Calculated properties

r²SCAN on HSE06 geometries run on ferroelectric orthorhombic HfO₂, point defect V_Hf, charge -3, spin 1/2, about C1 symmetry, nucleus: Hf with 7 O at 2.03 to 2.26 Å, 3.2 Å from the atom with the most spin (remark: this charge is never the stable one; the electron may be partly the host's own; the isotropic part lacks core polarization) finished: isotropic ¹⁷⁷Hf hyperfine coupling a = -3.32 MHz, axial ¹⁷⁷Hf hyperfine coupling b (A∥ = a + 2b) = -0.16 MHz
PBEsol on HSE06 geometries run on alpha-quartz SiO2 (P3221), Hf on Si's site next to a vacancy of O, charge +1, spin 1/2, about C1 symmetry, nucleus: Hf with 3 O at 1.88 Å, part of the defect, 3.02 Å from the atom with the most spin (remark: this charge is never the stable one; the isotropic part lacks core polarization) finished: isotropic ¹⁷⁷Hf hyperfine coupling a = 383 MHz, axial ¹⁷⁷Hf hyperfine coupling b (A∥ = a + 2b) = 26.0 MHz
DD-PBE0 on HSE06 geometries run on HfSiO4 (I41/amd), vacancy of O, charge +1, spin 1/2, about Cs symmetry, nucleus: Hf with 7 O at 2.06 to 2.22 Å, 3.12 Å from the atom with the most spin (remark: this charge is never the stable one; the isotropic part lacks core polarization) finished: isotropic ¹⁷⁷Hf hyperfine coupling a = -6.89 MHz, axial ¹⁷⁷Hf hyperfine coupling b (A∥ = a + 2b) = 1.71 MHz
r²SCAN on HSE06 geometries run on ordered Hf₀.₅Zr₀.₅O₂ (Pc, monoclinic), F_O-V_O complex, polar orthorhombic phase, Hf and Zr in alternate (001) planes, charge 0, spin 1/2, on the O site with 2 Hf and 1 Zr at a mean 2.11 Å and the O site with 2 Hf and 2 Zr at a mean 2.19 Å, about C1 symmetry, nucleus: Hf with 6 O at 2.07 to 2.38 Å, 3.27 Å from the atom with the most spin (remark: hardly checked against measurements for such a metal; the orbital term is left out, and may be large; the isotropic part lacks core polarization) finished: isotropic ¹⁷⁷Hf hyperfine coupling a = -7.33 MHz, axial ¹⁷⁷Hf hyperfine coupling b (A∥ = a + 2b) = 3.10 MHz